Simulation summary

When dolomite CaMgC$_{2}$O$_{6}$ (+0.8% uniaxial strain along [11-20]) is calculated with DFT (PBEsol) (remark: doubtful: two programs disagree under PBEsol), the electron effective mass m* is 1.90 mₑ.
When CaLa2SnO6 (R-3) is calculated with DFT (LDA), the electron effective mass m* is 0.61 mₑ.
We ran HSE06+D3(BJ) on C$_{6}$H$_{4}$Br$_{2}$O$_{2}$Se (#7) (at 0.5 GPa) and found that its electron effective mass m* is 1.10 mₑ.
When Hg$_{2}$Mg$_{3}$S$_{4}$Se (#160) is calculated with DFT (PBEsol), the electron effective mass m* is 0.10 mₑ.
We ran rev-vdW-DF2 on CdBi$_{2}$S$_{4}$ (#166) and found that its electron effective mass m* is 0.21 mₑ.
When In$_{2}$AlP$_{2}$As (#8) is calculated with WC, the electron effective mass m* is 0.07 mₑ.
We ran DFT (PBEsol) on YBiO$_{4}$ (#141) and found that its electron effective mass m* is 0.22 mₑ.
We ran r2SCAN+D4 on CH$_{6}$F$_{6}$N$_{3}$As (#166) and found that its electron effective mass m* is 0.99 mₑ.